Calculated properties

Formula & System & Functional & Remark & Force pulling the OH back (at 6.37 fs) [eV/Å] & Force pulling the OH back (at 13.41 fs) [eV/Å] & Force pulling the OH back (at 20.04 fs) [eV/Å] & Force pulling the OH back (at 28.89 fs) [eV/Å] & Force pulling the OH back (at 39.39 fs) [eV/Å] & Force pulling the OH back (at 49.89 fs) [eV/Å] \\
\hline
hydroxylated monoclinic ZrO2(-111), with 4.5 bridging OH per nm² & recoil ejection of OH from the surface, kick along the outward normal to the group OH as a whole, which has 2 O-Zr bonds to the surface and whose O lies 0.39 Å below the highest atom, 1.33 nm² cell at 0 K, one trajectory after a recoil of 6.595 eV & r2SCAN molecular dynamics & the fragment may still share charge with the slab where its flight was stopped & 2.53 & 2.41 & 1.86 & 1.29 & 0.83 & 0.54 \\